With DFT-r2SCAN, we obtain for a Zn atom (bonded to 4 O; 3.25 Å from the defect) at an O vacancy holding one H (charge +1; as H on metal; the missing O was bonded to 1 Ga and 2 Zn; nearest metals Ga at 1.7 Å, Zn at 1.9 Å, Zn at 2.1 Å, Ga at 3.2 Å and Zn at 3.2 Å) in amorphous Ga-Zn oxide (Ga:Zn = 1:5) (remark: not checked against measurements; a learned potential made the glass; without the cell's charged background, about 0.2 eV higher per unit of positive charge; with the core hole its sign may differ) a Zn 1s XPS binding energy shift (initial-state approximation) referenced to the mean of all Zn sites in the defect-free film of 0.42 eV and an initial-state contribution to the Zn 1s binding energy shift, referenced to the same atom with no defect present of 0.13 eV.

With DFT-r2SCAN, we obtain for a Zn atom (neighbours O at 1.86, 1.91 and 1.94 Å; nearest metal Zn at 2.76 Å; 2.15 Å from the defect) at an O vacancy (charge +2; the missing O was bonded to 3 Zn; nearest metals Zn at 2.1 Å, Zn at 2.7 Å, Zn at 2.7 Å, Ga at 3.2 Å and Zn at 3.3 Å) in amorphous Ga-Zn oxide (Ga:Zn = 1:2) (remark: not checked against measurements; a learned potential made the glass; includes a lasting rearrangement of the glass; without the cell's charged background, about 0.2 eV higher per unit of positive charge; with the core hole its sign may differ) a Zn 1s XPS binding energy shift (initial-state approximation) referenced to the mean of all Zn sites in the defect-free film of 0.93 eV and an initial-state contribution to the Zn 1s binding energy shift, referenced to the same atom with no defect present of 1.36 eV.